DFT results

Q: What does r2SCAN+rVV10 give for C8H12Cl4N4O2V2 (P-1) (under 1 GPa)?
A: The largest local magnetic moment (spin contribution) is 0.731 Bohr magnetons.

Q: What does PET-MAD-S 1.6 (machine-learned potential) give for HfZr3Ti3Sn (P3m1)?
A: The lowest zone-center optical phonon frequency (negative if imaginary) is 43.12 1/cm.

Task: estimate the rev-vdW-DF2 result for Li2TeCl6 (P-31m) (+4.5% strain along the [1-100] axis, no transverse cell relaxation).
Answer: strain energy per atom 5.549 meV atom⁻¹ and uniaxial stress (tension positive) 1.576 GPa

Q: What does DFT (r2SCAN) give for Y2Au3Si (Pmm2) (+1.5% isotropic strain within the (100) plane)?
A: The a-axis length is 3.536 Å, the b-axis lattice constant is 4.449 Å, the cell parameter along the c axis is 8.111 Å, the mass density is 10.37 g/cc, the mean distance to the closest neighbouring atom is 2.748 Å and the shortest Au–neighbor distance in the first coordination shell is 2.513 Å.